First-principles data

Within rev-vdW-DF2, one Si atom filling a single Ir vacancy 2.3 Å beneath the Al/Ir-terminated (110) facet of IrAl (remark: this method missed its lab check on pure metals; metastable, as a structure with a displaced host atom lies lower) is found to have a substitutional energy of Si at the Ir site (μ_Si and μ_Ir from the pure solids) of 1.94 eV and a segregation energy relative to the equivalent site 4.4 Å below the surface (negative if this site is favored) of -1.02 eV. Within rev-vdW-DF2, the reaction AlH(CH3)2I* + TiI3* → Al(CH3)2I* + TiHI3* on Al-terminated Al3Ti(110) (remark: the saddle is only one stage's, and another may be higher; the barrier may be far too high, as the path may not begin at the reactant's lowest pose; DFT didn't follow the whole path) is found to have a r(Al···H) of the scissile bond in the transition structure of 1.72 Å, a H-Ti separation at the saddle point for the nascent bond of 3.75 Å, a ν‡ (magnitude of the imaginary frequency, fixed slab) of 21 cm-1, a net adsorbate charge at the transition state from Bader analysis of -1.58 e and a change in forward activation energy on including zero-point energy of 0.02 eV. An O atom (neighbours In at 2.09 Å (which has 6 O), In at 2.11 Å (6 O), In at 2.24 Å (5 O), In at 2.26 Å (6 O); 3.19 Å from the defect) at an O vacancy (charge +2; the missing O was bonded to 1 In and 2 Ga; nearest metals Ga at 1.9 Å, In at 2.5 Å, Ga at 2.7 Å, In at 3.4 Å and Ga at 3.5 Å) in amorphous In-Ga oxide (In:Ga = 1:1) was studied in LAK on r2SCAN geometries (remark: such values missed their lab check; a learned potential made the glass; includes a lasting rearrangement of the glass; the sign means little, as η is near 1), where its electric quadrupole coupling constant C_Q of the O-17 nucleus equals 2.67 MHz and its electric-field-gradient (EFG) asymmetry η equals 0.94. A Zn atom (bonded to 5 O at 1.99 to 2.17 Å) in amorphous phase of In-Ga-Zn-O with 1:4:1 cation stoichiometry (defect-free quenched configuration #1) was studied in r2SCAN with semicore states (remark: such values missed their lab check; a learned potential made the glass), where its zinc-67 quadrupolar coupling C_Q equals 9.6 MHz. Within r2SCAN+rVV10, the etch step (*N)SiF3 + H2O(g) + H2O(g) → *NH + H2O(g) + SiF3(OH)(g) (H2O breaking the last Si-N back bond, with a second H2O as the proton's relay; once the site has reacted with 2 HF; the site also has a dative bond) on β-Si3N4(0001) with 6.0 NH2 and 6.0 NH per nm² (1.50 nm² cell) (remark: this method missed its lab check on barriers; a higher saddle may lie on the way; other bonds change too; the by-product is still bonded; the reference surface relaxed to a lower form) is found to have an ETS − E_products(ads) of 1.44 eV and an overall activation barrier including product desorption (maximum energy increase from any state to a subsequent one) of 1.44 eV. Within scalar-relativistic MP2, an isolated pair of neutral Ca and Y atoms (lowest electronic state found, relative to the separate atoms) (remark: not checked against measurements) is found to have an E_int at R = 1.5 Å of 21.64 eV, an E_int at R = 1.6 Å of 15.37 eV, an E_int at R = 1.8 Å of 8.179 eV, an E_int at R = 2 Å of 4.474 eV, an E_int at R = 2.6 Å of 0.936 eV and an E_int at R = 2.8 Å of 0.464 eV. Within r2SCAN meta-GGA, two H at a single O vacancy site in amorphous In Ga oxide with In and Ga in the atomic ratio 2:1 (remark: a learned potential made the glass; not checked against measurements; in r2SCAN it would probably ionise first at most sites) is found to have a SD over sites of the lowest one-hop barrier, H moving among the metal atoms, q = 0 of 0.45 eV. The etch step (*O)3SiF + CF4(g) → (*O)2SiF2 + *OCF3 (CF4 breaking the Si-O back bond) on low-cristobalite SiO₂(101) surface with 4.9 F per 100 Å² (1.63 nm² surface cell) was studied in r2SCAN+rVV10 (remark: this method missed its lab check on barriers), where its activation energy Ea with respect to the adsorbed reactant state equals 3.37 eV, its saddle-point energy relative to the separated-reactant asymptote equals 3.13 eV, its reverse activation barrier equals 2.75 eV and its overall barrier height (largest energy of any state relative to any preceding state) equals 3.37 eV. F in an interstitial position (Fᵢ) in ZnGaInO₄ (P2/m) (Ga/Zn order: rows, defect charge: 0, electron spin S: 1/2, approx. point group: Cs) was studied in PBEsol on HSE06 geometries, where its spin population summed over all F atoms equals 0.04 electrons, its spin population summed over all Ga atoms equals -0.01 electrons, its spin population summed over all In atoms equals 0.00 electrons, its spin population summed over all O atoms equals 0.94 electrons and its spin population summed over all Zn atoms equals 0.03 electrons. a 3-layer WSe₂ slab with the stacking sequence AbA BcB AbA (sites labeled bottom to top, uppercase for anions, external vertical electric field D/ε0, upward taken as positive, frozen geometry) was studied in rev-vdW-DF2 (remark: not checked against measurements), where its αzz/ε_0 (out-of-plane electronic polarizability per area, from the slope of potential step vs. field) equals 17.01 Å. Within ωB97X-D3(BJ), the gas-phase reaction CH3CH2OH + Si(OH)(OSiH3)3 → H2O + Si(OSiH3)3(OCH2CH3) (second reactant: a molecular model of a lone silanol; surface modeled: silica) is found to have an entropy change of the reaction at 298 K and 1 bar of -36.2 J/(mol K) and a change in zero-point energy on reaction of -3.1 kJ mol⁻¹. Within LAK on r2SCAN geometries, 3C-SiC (F-43m) containing 3.0×10²¹ cm⁻³ of substitutional Bi_C (6.25% of the C sublattice) (neutral dopants arranged periodically, fixed undoped r2SCAN cell, without spin-orbit interaction) (remark: not checked against measurements) is found to have a Fermi level referenced to the CBM in the charged, jellium-compensated undoped cell with as many conduction electrons of 0.952 eV. Within ωB97M-V/C-PCM//B3LYP-D4, the joint attack of HF and H₃O⁺ in water that cleaves the Si–O bond of Si(OH)₃-OGe(OH)₃ (a molecular model of SiGe oxide) (with 3 extra water molecules treated explicitly, 1 mol L⁻¹ preassembled etchant, via an associative pathway) (remark: this method missed its lab check) is found to have a relative Gibbs energy of the pre-reactive complex (25 °C, separated reactants as zero) of 20.9 kJ mol⁻¹, an activation free energy ΔG‡ from the isolated reactants to TS1 at 25 °C (H transfer with formation of the Si-F bond) of 67.1 kJ mol⁻¹, a Gibbs free energy at 25 °C of adduct intermediate Int1 referenced to the infinitely separated reactants of 35.5 kJ mol⁻¹, a free energy of intermediate 2 (an adduct) with respect to the isolated reactants at 25 °C of 16.0 kJ mol⁻¹, a ΔG(separated reactants → Si-O cleavage TS3) at 25 °C of 29.8 kJ mol⁻¹ and a ΔG of the product complex vs. separated reactants (25 °C) of 5.8 kJ mol⁻¹. The reaction B-N + NH3 → B-NH2 + H-N of one molecule with one B-N bond in amorphous SiBCN (hydrogen content 8 at.%, cell composition Si₂₈B₂₄N₅₄C₈H₁₀) (attack on the B of one BN3 unit, at a 1.51 Å bond selected for a low-lying product, leaving N shared by 1 B and 2 Si at 96° and 105° to that bond) was studied in transition-state theory on r2SCAN+rVV10 (remark: not checked against measurements; the glass is a bond-switching model; other bonds change too; the search may have missed a lower form; no tunnelling or back reaction), where its pre-exponential factor including the ZPE term at 25 °C (log10 of the value in s⁻¹) equals 11.4, its pre-exponential factor including the ZPE term at 400 °C (log10 of the value in s⁻¹) equals 10.8 and its pre-exponential factor including the ZPE term at 900 °C (log10 of the value in s⁻¹) equals 10.5. Si-Ge bond breaking by HF(aq) in SiGe modeled as a SiH(GeH₃)(OH)-GeH₃ cluster (extra explicit waters: 3, etchant: 1 M, mechanism: associative, path: alternative to the lowest found) was studied in LC-ωPBE-D3(BJ)/SMD//B3LYP-D4 (remark: this method missed its lab check; a structure keeps a stray imaginary mode; ωB97M-V's barriers for Ge and SiGe are far above those from measured etch rates), where its Δ‡G at 25 °C (greatest increase from the reactants or any preceding local minimum) equals 94.1 kJ mol⁻¹. A Ga atom (bonded to 5 O at 1.88 to 2.03 Å) in amorphous GaZnO_x (Ga/Zn = 2/1) (defect-free quenched configuration #2) was studied in r2SCAN with semicore states (remark: such values missed their lab check; a learned potential made the glass), where its ⁷¹Ga QCC (C_Q) equals -13.2 MHz.